Calculated properties

When a surface Al atom (bonded to 5 O, and to O of the adsorbate; 1.9 Å below the adsorbate-free surface's top heavy atom) beside intact adsorbed HCOOH on amorphous Al₂O₃ bearing 7.2 OH groups per square nanometer (coverage = 0.90/nm2) is calculated with HSE06 ΔSCF on r²SCAN+rVV10 geometries (remark: one small patch, and a learned potential made the glass; the surface is metastable, as it has a lower form; at best metastable, as a reacted form is lower), the ΔBE(Al 2p3/2) vs. the substrate peak is 0.92 eV.